{"formula": "Zn₂Ge", "sg": "Fm3̄m", "case": "using the Zn₂Si cell parameters", "xc": "PET-MAD-S 1.6 (machine-learned potential)", "softest optical mode frequency at q = 0 (negative if unstable) [1/cm]": 147.7}
{"formula": "InAlBAs₃", "sg": "P3m1", "xc": "r2SCAN", "softest optical mode frequency at q = 0 (negative if unstable) [1/cm]": 49.17}
{"formula": "WRh2", "sg": "Immm", "xc": "HISS", "softest optical mode frequency at q = 0 (negative if unstable) [1/cm]": 121.0}
{"formula": "wurtzite-derived beryllium silicon nitride", "case": "P = 10 GPa", "xc": "r2SCAN", "softest optical mode frequency at q = 0 (negative if unstable) [1/cm]": 304.4, "⟨ε∞⟩": 4.246, "directionally averaged long-wavelength refractive index": 2.061}
{"formula": "α-platinic oxide", "sg": "P6₃mc", "case": "-2% (0001) biaxial strain", "xc": "r2SCAN+D3(BJ)", "softest optical mode frequency at q = 0 (negative if unstable) [1/cm]": 33.42, "average κL at 300 K [W/(m·K)]": 309.8, "phonon thermal conductivity perpendicular to the c-axis at 300 K [W/(m·K)]": 463.0, "average κL at 300 K (isotopically pure) [W/(m·K)]": 333.2}
{"formula": "La₂TiNbGe₂", "sg": "P4̄m2", "case": "+2% biaxial strain in (001), no Poisson relaxation", "xc": "PBEsol", "softest optical mode frequency at q = 0 (negative if unstable) [1/cm]": 74.73}
{"formula": "Zr₄SnC₂Sb", "sg": "P6̄m2", "xc": "MACE-MPA-0 (machine-learned potential)", "softest optical mode frequency at q = 0 (negative if unstable) [1/cm]": 70.09}
{"formula": "CuPd₃", "sg": "I4/mmm", "xc": "PET-OMat-S (machine-learned potential)", "softest optical mode frequency at q = 0 (negative if unstable) [1/cm]": 124.2}